Compound  Symmetry  Functional  Remark  Alloy formation enthalpy from the I-42d parent compounds AgGaTe2 and LiGaTe2 [meV atom⁻¹]
LiAgGa2Te4  I-4  DFT (LDA)  doubtful: it includes the strain energy of another functional's geometry  -0.962